Calculated properties

Calculations on the band of the O-H stretch of hydrogen-bonded OH bonded to Hf (one mode per cell) at the reacting site before the step O-Hf(C5H5)(NMe2)(OH)* + H2O → O-Hf(C5H5)(OH)2* + HNMe2 (earlier: HfCp(NMe2)3 binds at O-H and loses NMe2 as HNMe2, then H2O replaces the grafted group's NMe2 with OH, releasing HNMe2) on OH-terminated α-cristobalite SiO₂(101) with 4.9 single Si-OH groups per nm² (computational cell 1.6 nm² in area) with PBEsol (remark: not checked against measurements; rough, from few k-points) yield an infrared intensity (per cell, summed over both in-plane directions) of 1200 km/mol.
Calculations on the etch step (*N)2SiF2 + PF3(g) → (*N)SiF3 + *N(PF2) (PF3 breaking the Si-N back bond; once the site has reacted with 1 HF; the site also has a dative bond to *NH2) on β-Si₃N₄(0001) surface with 6.0 NH₂ groups and 6.0 NH groups per nm² (simulation box with 1.50 nm² in-plane area) with RPBE//r2SCAN+rVV10 (remark: not checked against measurements) yield an adsorption energy before reaction (negative if bound) of 0.01 eV.
Calculations on Pd on Ge's site in Ge4Se3S in P-1 (an ordered alloy, on the 2i site with 1 S + 2 Se neighbours at a mean 2.53 Å) with r2SCAN+rVV10 with HSE06 band edges yield a highest stable charge of 0.00 e and a lowest stable charge of -2 e.
Calculations on Al on Zr's site next to a vacancy of O in monoclinic ZrO2 in P21/c (charge +2, spin 1/2, on the O site with 3 Zr at a mean 2.09 Å, about C1 symmetry) with PBEsol on HSE06 geometries yield a net spin on all the Al atoms of -0.01 electrons, a net spin on all the O atoms of 1.02 electrons and a net spin on all the Zr atoms of -0.01 electrons.